Calculated properties

Task: estimate the PBEsol result for neutral Ga on the In site in In2GaAlO6 [P-6m2] (30-atom host supercell).
Answer: calculated width of the largest electronic gap close to E_F 1.393 eV and calculated HOMO-LUMO gap 1.393 eV